DFT results

When CdZnO2 (P3m1) is calculated with DFT (r2SCAN), the computed band gap is 0.43 eV.